Simulation summary

compound & symmetry & theory & shear modulus [GPa] & Young's modulus [GPa] \\
\hline
V5B2As & I4/mcm, #140 & r2SCAN meta-GGA & 181.5 & 434 \\
CuCdO2 & I4_1/amd, #141 & r2SCAN meta-GGA & 49 & 131 \\
Fe3Ga5O12 & R3, #146 & r2SCAN meta-GGA & 95 & 249 \\
MoAgAsS & P6_3mc, #186 & r2SCAN+rVV10 & 36 & 97 \\